Task: estimate the r²SCAN on HSE06 geometries result for Nb on Hf's site next to a vacancy of O in monoclinic HfO2 [P21/c] (charge -1, spin 1, on the O site with 4 Hf at a mean 2.20 Å, about C1 symmetry, nucleus: Hf with 6 O at 2.07 to 2.20 Å, 3.27 Å from the atom with the most spin).
Answer: net spin within the atom's Voronoi cell 0.047 electrons

Task: estimate the hybrid DFT (HSE06) result for a Ge-on-Si substitution neighboring a B-on-C substitution in 4H-SiC (4H polytype, charge 0, spin 1/2, on the hexagonal site of Si and the quasi-cubic site of C, about C1 symmetry, nucleus: Si with 3 C at 1.89 to 1.90 Å and 1 B at 1.91 Å, 1.91 Å from the atom with the most spin, mean of 2 alike).
Answer: net spin within the atom's Voronoi cell 0.002 electrons, atomic s spin population ρs (PAW sphere) -0.002 electrons, p-orbital spin population in the atom's PAW sphere -0.005 electrons and atomic d spin population ρd (PAW sphere) 0.006 electrons

Task: estimate the PBEsol on HSE06 geometries result for an Y-on-Zr substitution neighboring a La-on-Zr substitution in ordered Hf0.5Zr0.5O2 [Pc] (polar orthorhombic phase, Hf and Zr in alternate (001) planes, charge -1, spin 1/2, about C1 symmetry, nucleus: Y with 8 O at 2.14 to 2.92 Å, part of the defect, 2.23 Å from the atom with the most spin) (remark: this charge is never the stable one).
Answer: net spin within the atom's Voronoi cell -0.004 electrons

Q: What does DD-PBE0 on HSE06 geometries give for substitutional Te neighboring substitutional Ga in Si (charge 0, spin 1/2, about C3v symmetry, nucleus: Si with 4 Si at 2.35 to 2.36 Å, 5.77 Å from the atom with the most spin, mean of 6 alike) (remark: the cell is far too small for this state; sensitive to the k-mesh)?
A: The net spin within the atom's Voronoi cell is 0.006 electrons.

Q: What does PBEsol on HSE06 geometries give for an O self-interstitial neighboring a Si-on-La substitution in A-La2O3 (charge 0, spin 1/2, about C1 symmetry, nucleus: Si with 4 O at 1.65 to 1.66 Å, part of the defect, 3.07 Å from the atom with the most spin) (remark: this charge is never the stable one)?
A: The net spin within the atom's Voronoi cell is 0.001 electrons.

Q: What does r²SCAN on HSE06 geometries give for antisite Si on the Hf sublattice neighboring a B-on-Si substitution in zircon-type HfSiO4 (charge 0, spin 1/2, about C1 symmetry, nucleus: O with 1 Si at 1.68 Å and 1 Hf at 2.49 Å, with the most spin) (remark: a lower, rearranged state exists)?
A: The net spin within the atom's Voronoi cell is 0.685 electrons.

Task: estimate the PBEsol on HSE06 geometries result for an O-on-N substitution neighboring a Fe-on-Ga substitution in GaN (charge +1, spin 5/2, about Cs symmetry, nucleus: Fe with 3 N at 1.94 Å and 1 O at 2.03 Å, part of the defect and with the most spin).
Answer: net spin within the atom's Voronoi cell 3.845 electrons

Q: What does PBEsol on HSE06 geometries give for Sc on Al's site next to a vacancy of N in wurtzite AlN [P63mc] (charge 0, spin 1/2, about Cs symmetry, nucleus: Al with 3 N at 1.89 to 1.92 Å, 2.99 Å from the atom with the most spin, mean of 2 alike)?
A: The net spin within the atom's Voronoi cell is 0.151 electrons.

Task: estimate the DD-PBE0 on HSE06 geometries result for a Mg-on-Si substitution neighboring a B-on-Si substitution in β-Si3N4 [P63/m] (charge 0, spin 1/2, about C1 symmetry, nucleus: Si with 4 N at 1.63 to 2.03 Å, 2.74 Å from the atom with the most spin).
Answer: net spin within the atom's Voronoi cell 0.022 electrons